{"formula": "palladium adatom on free-standing single-layer 1T-SnSe2", "xc": "HSE06", "ground-state charge for electron chemical potential at midgap [e]": 0.00, "highest stable charge state [e]": 1, "minimum stable charge state [e]": 0.00}
{"formula": "Br-covered Si(001)-2×1", "case": "neutral Ga atom on Si's site, 2.36 nm² cell", "xc": "RPBE//r²SCAN+rVV10", "remark": "r2SCAN+rVV10 missed its lab check", "surface-layer segregation energy, referenced to the ninth layer, negative if favourable [eV]": -0.32, "layer-9-to-layer-2 segregation energy, negative values favour segregation [eV]": -0.09, "E_seg, 9th → 3rd layer, between dimer rows (negative if favorable) [eV]": -0.21, "E_seg(9→3), site below a dimer row, negative = favourable [eV]": 0.06, "ΔE_seg (L9 → L4, trough site between dimer rows), <0 favourable [eV]": -0.13, "E_seg(9→4), site below a dimer row, negative = favourable [eV]": 0.07}
{"formula": "rock-salt-structured SrO with Sr-site Ba substitution (8 in 16 f.u.)", "case": "one quasi-random cell, stress-free, space group P1, pseudocubic axes a ≤ b ≤ c", "xc": "r²SCAN+rVV10", "remark": "not checked against measurements", "a-axis lattice constant [Å]": 5.339, "lattice constant b [Å]": 5.340, "c-axis lattice constant [Å]": 5.340, "formula unit volume V_fu [Å^3]": 38.06, "maximum deviation from 90° of the angles between lattice vectors [°]": 0.2}
{"formula": "a-In–Ga–Zn–O with cation ratio In:Ga:Zn = 1:2:1", "case": "Ga atom (with a share of the trapped electrons; neighbours O at 1.88, 1.92 and 1.98 Å; nearest metal Ga at 2.47 Å; 1.63 Å from the defect) at an O vacancy (charge 0; the missing O was bonded to 1 In and 2 Ga; nearest metals Ga at 1.6 Å, Ga at 1.6 Å, In at 2.9 Å, Ga at 3.1 Å and Zn at 3.1 Å)", "xc": "HSE06 on r²SCAN geometries", "remark": "such values missed their lab check; a learned potential made the glass", "gallium-71 quadrupolar coupling C_Q [MHz]": -28.4, "η_Q": 0.84}
{"formula": "rutile (TiO2)", "case": "Ti-site Pt (Pt_Ti), net spin 0 μB at charge 0 and 1 μB at charge -1", "xc": "HISS", "remark": "depends on the cell's size; from an extrapolated curve; such barriers missed their lab check, and real ones can be far lower", "height of the crossing point above the initial-state minimum in the configuration coordinate diagram, electron capture at q = 0 [eV]": 0.00, "Marcus activation energy for electron capture by the defect in charge state 0 [eV]": 0.02}
{"formula": "reaction RuCp2* → Ru(Cp)* + (Cp)* on Ru(10-15) precovered with 8.9 NH per nm²", "case": "1.69 nm² cell", "xc": "harmonic transition-state theory on optB88-vdW//rev-vdW-DF2", "remark": "the same calculation in rev-vdW-DF2 missed its lab check on clean surfaces' barriers; may be too fast, as any rise to the separated fragments isn't counted", "log10 k_f(200 °C) in s⁻¹": -5.4, "log10 k_f(300 °C) in s⁻¹": -2.5, "log10 k_f(400 °C) in s⁻¹": -0.4, "base-10 logarithm of the reaction probability per incident gas molecule at 300 °C, if not blocked by the layer": -10.6}
{"formula": "SiN:H (Si-rich, amorphous, H content 13 at.%, model Si52N56H16)", "case": "reaction Si-N + HBr → Si-Br + H-N of one molecule with one Si-N bond, at one 1.74 Å bond picked for a low transition state and for a low product, with the attacked Si bonded to 2 N and 2 Si, and the leaving N to 1 H and 2 Si at angles of 113° and 138° to the bond, with the molecule beside it, before it reacts", "xc": "r²SCAN+rVV10", "remark": "the glass is a bond-switching model", "leaving-group distance d(Si–N_lg) at the attacked Si [Å]": 1.74, "Si···Br separation of the attacked centre and the guest molecule's Br [Å]": 4.35, "distance of the transferred hydrogen atom from the molecule's bromine atom [Å]": 1.49, "distance of the transferred hydrogen atom from the leaving nitrogen atom [Å]": 4.77}
{"formula": "α-quartz SiO2(0001), geminal silanol density 9.7 nm⁻², loaded with 2.8 nm⁻² HCl", "case": "one impact of a neutral 50 eV Ar atom, incident along the normal, on a line that passes 1.88 Å from Cl 2.1 Å above the top and 0.48 Å from H 0.6 Å above the top, slab at 0 K, at the moment of the greatest force on the projectile", "xc": "r²SCAN molecular dynamics", "remark": "the total energy wasn't well conserved; one trajectory, not a mean", "E_k(projectile) [eV]": 25.53}